Formula	Case	Method	Remark	Diffuseness 1 - p of electron scattering (share of drift momentum lost, 0 if specular)	Added resistivity times thickness per surface of a thick film [μΩ cm nm]
fcc copper (100) surface with 7.8 fluorine atoms per square nanometer, deposited at random sites and annealed	mean of 2 samples, 102 Å² surface cell	PBEsol + Boltzmann transport	the same calculation in r2SCAN missed its lab check	0.366	4.20